compound  space group  case  theory  result
CdAu₂GeTeSe₃  Cm  (111)-oriented surface  r²SCAN+rVV10  surface energy per unit area 0.3 J/m^2
B2 PdAl  Pm-3m  neutral Pd vacancy  PBEsol  ΔM_tot per vacancy 0.00 μB
RbAg₄In₈  I4/mmm  -  r²SCAN  density 7.78 g cm⁻³; energy above the lowest-energy combination of other phases 52 meV/atom; cohesion energy 2.50 eV atom⁻¹; density of states at the Fermi level 0.32 per eV per atom
Ga₈CrV₇O₂₄  P3̄m1  -  r²SCAN+U  volume 10 Å³/atom